First-principles data

[PBEsol] non-ferroelectric orthorhombic HfO2 with Pbcn symmetry, on a (001) polar-phase template at -1% epitaxial strain, each phase in its own minimum-energy orientation (remark: not checked against measurements): shortest edge of the pseudocubic cell = 4.968 Å, middle edge of the pseudocubic cell = 5.176 Å, longest edge of the pseudocubic cell = 5.674 Å
[PBEsol] tetragonal (P42/nmc) ZrO2 doped with 9.38 at.% Si (cation basis), fully relaxed, single Zr29Si3O64 SQS (remark: not checked against measurements): shortest edge of the pseudocubic cell = 5.034 Å, middle edge of the pseudocubic cell = 5.041 Å, longest edge of the pseudocubic cell = 5.213 Å
[r2SCAN+rVV10] antipolar orthorhombic (Pbca) ZrO2 with Gd on 12.5% of the cation sites and Nb on 12.5% of the cation sites, stress-free, one quasi-random Zr24Gd4Nb4O64 cell (remark: not checked against measurements): shortest edge of the pseudocubic cell = 5.056 Å, middle edge of the pseudocubic cell = 5.111 Å, longest edge of the pseudocubic cell = 5.274 Å
[r2SCAN] tetragonal (P42/nmc) Hf0.5Zr0.5O2 doped with 37.5 at.% Ce (cation basis), fully relaxed, single Ce12Hf10Zr10O64 SQS (remark: the tetragonal cell has distorted in this method): shortest edge of the pseudocubic cell = 5.218 Å, middle edge of the pseudocubic cell = 5.240 Å, longest edge of the pseudocubic cell = 5.326 Å
[r2SCAN+rVV10] antipolar Pbca ZrO2 co-doped with 6.25% Y and 6.25% Sc on the cation sublattice and charge-compensated by 3.12% vacancies on the O sublattice, fully relaxed, single Zr28Y2Sc2O62 SQS (remark: not checked against measurements): shortest edge of the pseudocubic cell = 5.072 Å, middle edge of the pseudocubic cell = 5.111 Å, longest edge of the pseudocubic cell = 5.242 Å
[LDA] antipolar Pbca ZrO2 co-doped with 6.25% La and 6.25% Al on the cation sublattice and charge-compensated by 3.12% vacancies on the O sublattice, fully relaxed, single Zr28La2Al2O62 SQS (remark: not checked against measurements): shortest edge of the pseudocubic cell = 5.029 Å, middle edge of the pseudocubic cell = 5.070 Å, longest edge of the pseudocubic cell = 5.159 Å
[LDA] P42/nmc tetragonal HfO2 containing 3.12% scandium and 3.12% niobium on the metal sites, fully relaxed, single Hf30ScNbO64 SQS (remark: not checked against measurements): shortest edge of the pseudocubic cell = 5.000 Å, middle edge of the pseudocubic cell = 5.001 Å, longest edge of the pseudocubic cell = 5.100 Å
[HSE06] tetragonal P42/nmc HfO2 with La substituting 12.5% of the cation sites and charge-compensating vacancies on 3.12% of the O sites, fully relaxed, single Hf28La4O62 SQS (remark: not checked against measurements; the tetragonal cell is distorted, and is tetragonal only on average; nearer to cubic than to tetragonal): shortest edge of the pseudocubic cell = 5.146 Å, middle edge of the pseudocubic cell = 5.151 Å, longest edge of the pseudocubic cell = 5.200 Å